DFT results

## Si (elemental silicon) [Fd-3m], cleavage fracture on a (111) plane decorated with As_Si substitutional defects, As areal density 7.8 nm⁻², i.e. 1 per 2D primitive cell, uncharged cell, interlayer spacing 2.36 Å at the cut
DFT (r2SCAN) results
remark: not checked against measurements; the guests' form in the crystal is probably only metastable
change in the relaxed work of separation per As atom (its segregation energy from the crystal to the new surface, negative if it embrittles): -2.09 eV
relative change in the relaxed work of separation (from the pure crystal's): -83.1 %
relaxed work of separation (both faces together): 0.529 J/m²